Calculated properties

Crystal; Symmetry; System; Method; Remark; Electron band mass [m_e]; lab value
CdTe; -; +2.4% uniaxial strain along [110], other dimensions held; GLLB-SC; -; 0.08; unstrained CdTe (zincblende, F-43m): electron mass = 0.1 m_e (300 K)
SiO2; P6422; -1.6% biaxial strain in the (0001) plane; DFT (PBE); -; 0.53; SiO2 (amorphous): electron mass = 0.5 m_e (film, tunnelling effective mass, thermally grown thin oxide, Fowler-Nordheim tunnelling)
rhombohedral Cd2SSe; R3m; +0.5% biaxial strain in the (0001) plane; vdW-DF; -; 0.08; -
hexagonal Zr2N2S; P63/mmc; +1.5% uniaxial strain along [1-100]; DFT-LDA; -; 0.43; -
monoclinic TiGe2O6; C2; -; r2SCAN meta-GGA; -; 1.65; -
triclinic SnZrHf2O8; P1; +1.6% uniaxial strain along [001]; vdW-DF-C09; doubtful; 1.45; -
monoclinic Mn2P2O7; P21/c; -1.6% biaxial strain in the (001) plane; RPBE; not the ground state; 3.57; -
monoclinic Sn4S2SeTe; Pm; -; DFT-LDA; -; 0.25; -
Y2ScGaN4; R3m; -; r2SCAN+rVV10; -; 0.33; -
orthorhombic MoW3Se8; Imm2; -; rVV10; doubtful; 0.56; -
orthorhombic GaAl2YN4; Cmmm; -; DFT (PBE); doubtful; 0.21; -
HfZrTi2O8; Pmmm; -; r2SCAN meta-GGA; doubtful; 1.06; -